## gas-phase abstraction reaction of NbF5 with CH3 to give NbF4 and CH3F
CCSD(T)//ωB97X-D3(BJ) results
remark: the same calculation in ωB97M-V missed its lab check on transition metals' reaction enthalpies
298 K reaction enthalpy: 59.2 kJ/mol

## gas-phase reaction AsH2(OEt) → AsH + EtOH
ωB97M-V//PBE0-D3(BJ) results
remark: not checked against measurements
ΔH_298K for the reaction: 133.7 kJ/mol
ΔrG (298 K, 1 bar): 88 kJ/mol
ΔrG (500 K, 1 bar): 57 kJ/mol
ΔrG (700 K, 1 bar): 26 kJ/mol

## gas-phase reaction SnEt4 + H2S → SnEt3(SH) + C2H6
CCSD(T)//PBE0-D3(BJ) results
remark: not checked against measurements
ΔH_298K for the reaction: -92.6 kJ/mol

## gas-phase reaction CoCl2 → CoCl + Cl
r2SCAN-D4//PBE0-D3(BJ) results
ΔH_298K of reaction: 425.8 kJ/mol

## the gas-phase reaction GaMe3 + H2S → GaMe2(SH) + CH4
CCSD(T)//PBE0-D3(BJ) results
remark: not checked against measurements
ΔH_298K for the reaction: -114.3 kJ/mol

## gas-phase reaction Fe(iPr-amd)2 + HF → FeF(iPr-amd) + HiPr-amd, iPr-amd: N,N'-diisopropylacetamidinato
ωB97M-V//PBE0-D3(BJ) results
remark: not checked against measurements
ΔH_298K for the reaction: -6.9 kJ/mol
ΔrG (298 K, 1 bar): -27 kJ/mol
ΔrG (500 K, 1 bar): -43 kJ/mol
ΔrG (700 K, 1 bar): -58 kJ/mol

## the gas-phase reaction cyclo[C(CCH2)CHCHCHCH] → cyclo[C(CCH)CHCHCHCH] + H
CCSD(T)//PBE0-D3(BJ) results
ΔH_298K of reaction: 343.7 kJ/mol

## the gas-phase ligand exchange SiH(CH3)3 + SiH2Cl2 → SiHCl(CH3)2 + SiH2ClCH3
PW6B95-D3(BJ)//ωB97X-D3(BJ) results
remark: not checked against measurements
298 K reaction enthalpy: -20.5 kJ/mol

## gas-phase reaction CH2CHC(O)CHCHCCH → CHCCHCHCO + CH2CH
ωB97M(2)//PBE0-D3(BJ) results
remark: not checked against measurements
ΔH_298K of reaction: 371.6 kJ/mol

## gas-phase reaction NbBr4 → NbBr3 + Br
r2SCAN-D4//PBE0-D3(BJ) results
remark: not checked against measurements
ΔH_298K of reaction: 352.1 kJ/mol

## gas-phase reaction cyclo[C(C(CH3)2)CHCHC(CH2)CHCH] → cyclo[C(C(CH2)(CH3))CHCHC(CH2)CHCH] + H
ωB97M-V//PBE0-D3(BJ) results
ΔH_298K of reaction: 275.6 kJ/mol

## the gas-phase reaction CH3CHNCH3 → CH3CHNCH2 + H
CCSD(T)//PBE0-D3(BJ) results
remark: not checked against measurements
ΔH_298K of reaction: 373.0 kJ/mol

## gas-phase reaction Ta(CH3)3Cl2 → Ta(CH3)3Cl + Cl
ωB97M(2)//PBE0-D3(BJ) results
remark: not checked against measurements
ΔH_298K of reaction: 427.5 kJ/mol

## the gas-phase reaction WCl5 + SiH4 → WHCl4 + SiH3Cl
r2SCAN-D4//PBE0-D3(BJ) results
remark: not checked against measurements; spin-orbit coupling is treated only roughly
ΔH_298K for the reaction: 12.5 kJ/mol

## gas-phase reaction Al(OiPr)3 + NH3 → Al(NH2)(OiPr)2 + iPrOH
PBE0-D3(BJ) results
remark: not checked against measurements
ΔH_298K for the reaction: 45.6 kJ/mol
ΔS of reaction at T = 298 K and p = 1 bar: 60 J/(mol K)

## gas-phase reaction CH3CH(CH3)NCH2 → CH3CHCH3 + CH2N
PBE0-D3(BJ) results
remark: not checked against measurements
ΔH_298K of reaction: 292.5 kJ/mol
molar reaction entropy at 298 K, 1 bar: 191 J/(mol K)

## gas-phase reaction AsMe3 + HF → AsMe2F + CH4
ωB97M-V//PBE0-D3(BJ) results
ΔH_298K for the reaction: -58.6 kJ/mol
ΔrG (298 K, 1 bar): -61 kJ/mol
ΔrG (500 K, 1 bar): -63 kJ/mol
ΔrG (700 K, 1 bar): -63 kJ/mol

## gas-phase reaction Al(EtCp)(CH3)2 → Al(cyclo[C(CH2)CHCHCHCH])(CH3)2 + CH3
CCSD(T)//PBE0-D3(BJ) results
remark: not checked against measurements
ΔH_298K of reaction: 312.8 kJ/mol

## gas-phase protolysis Al(N(CH3)2)3 + HCOOH → Al(N(CH3)2)2(HCOO) + HN(CH3)2
r2SCAN-D4//ωB97X-D3(BJ) results
298 K reaction enthalpy: -109.6 kJ/mol

## gas-phase ligand exchange between MoCl4 and SiH(CH3)3 to form MoHCl3 and SiCl(CH3)3
r2SCAN-D4//ωB97X-D3(BJ) results
remark: not checked against measurements
298 K reaction enthalpy: -2.5 kJ/mol

## the gas-phase oxidative addition Ru(tmm)(CO)2 + N2H4 → Ru(NH2)2(tmm)(CO)2, tmm: trimethylenemethane
ωB97M-V//ωB97X-D3(BJ) results
remark: this method missed its lab check on transition metals' reaction enthalpies; a species has a lower, rearranged form
298 K reaction enthalpy: 48.9 kJ/mol
Gibbs free energy change for the reaction at 100 °C and 1 bar: 98.4 kJ/mol
Gibbs free energy change for the reaction at 200 °C and 1 bar: 111.5 kJ/mol
Gibbs free energy change for the reaction at 300 °C and 1 bar: 124.1 kJ/mol
Gibbs free energy change for the reaction at 400 °C and 1 bar: 136.2 kJ/mol

## gas-phase reaction WOCl4 + NH3 → WOCl3(NH2) + HCl
ωB97M-V//PBE0-D3(BJ) results
remark: not checked against measurements
ΔH_298K for the reaction: 20.3 kJ/mol
ΔrG (298 K, 1 bar): 17 kJ/mol
ΔrG (500 K, 1 bar): 14 kJ/mol
ΔrG (700 K, 1 bar): 12 kJ/mol

## gas-phase reaction CH2CHI → CH2CH + I
RPBE//PBE0-D3(BJ) results
ΔH_298K of reaction: 244.4 kJ/mol

## gas-phase reaction Ir(MeCp)(cod) + H2 → IrH(cod) + MeCpH, cod: 1,5-cyclooctadiene
CCSD(T)//PBE0-D3(BJ) results
remark: not checked against measurements
ΔH_298K for the reaction: 243.9 kJ/mol

## gas-phase reaction TaI5 + H2S → TaI4(SH) + HI
PBE0-D3(BJ) results
remark: not checked against measurements
ΔH_298K for the reaction: 15.4 kJ/mol
ΔS of reaction at T = 298 K and p = 1 bar: 5 J/(mol K)

## gas-phase reaction SiCl2I2 → SiCl2 + I2
optB88-vdW//PBE0-D3(BJ) results
remark: not checked against measurements
ΔH_298K of reaction: 247.9 kJ/mol

## gas-phase abstraction reaction of PtCl2(CO)2 with CH3 to give PtCl(CO)2 and CH3Cl
CCSD(T)//ωB97X-D3(BJ) results
remark: the same calculation in ωB97M-V missed its lab check on transition metals' reaction enthalpies; strong spin-orbit coupling is left out
298 K reaction enthalpy: -19.0 kJ/mol

## gas-phase reaction PH2(OtBu) → PH + tBuOH
r2SCAN-D4//PBE0-D3(BJ) results
remark: not checked against measurements
ΔH_298K for the reaction: 202.8 kJ/mol

## SiHCl3 + N2H4 → SiCl3NHNH2 + H2 (gas-phase protonolysis)
ωB97M-V//ωB97X-D3(BJ) results
298 K reaction enthalpy: -65.5 kJ/mol
Gibbs free energy change for the reaction at 100 °C and 1 bar: -52.3 kJ/mol
Gibbs free energy change for the reaction at 200 °C and 1 bar: -48.9 kJ/mol
Gibbs free energy change for the reaction at 300 °C and 1 bar: -45.9 kJ/mol
Gibbs free energy change for the reaction at 400 °C and 1 bar: -43.2 kJ/mol

## gas-phase oxidative addition WCp2 + CH3OH → WH(CH3O)Cp2
ωB97M-V//ωB97X-D3(BJ) results
remark: this method missed its lab check on transition metals' reaction enthalpies; strong spin-orbit coupling is left out
298 K reaction enthalpy: -148.9 kJ/mol
Gibbs free energy change for the reaction at 100 °C and 1 bar: -75.5 kJ/mol
Gibbs free energy change for the reaction at 200 °C and 1 bar: -56.0 kJ/mol
Gibbs free energy change for the reaction at 300 °C and 1 bar: -36.8 kJ/mol
Gibbs free energy change for the reaction at 400 °C and 1 bar: -17.7 kJ/mol

## AlF3 + HCOOH → Al(HCOO)F2 + HF (gas-phase protonolysis)
PW6B95-D3(BJ)//ωB97X-D3(BJ) results
298 K reaction enthalpy: -37.6 kJ/mol

## gas-phase reaction Sc(acac)3 → Sc(acac)2(CH3) + CH3C(O)CHCO, acac: acetylacetonate
ωB97M-V//PBE0-D3(BJ) results
remark: not checked against measurements
ΔH_298K of reaction: 353.9 kJ/mol